DFT results

| crystal | space group | system | functional | density of states N(E) averaged over approximately E_F ± 0.2 eV [states/eV per atom] |
|---|---|---|---|---|
| VRu3 | P63/mmc | +5.4% shear strain between [0001] and [11-20] | HSE06 | 0.953 |
| BaCa2Zn2CdIn | #160 | - | LDA | 0.711 |